Computed values

Calculations on an atomically thin sheet of Bi5SbTe9 (+1% in-plane biaxial strain) with PBEsol+D3(BJ) yield a theoretical minimum direct band gap of 1.128 eV.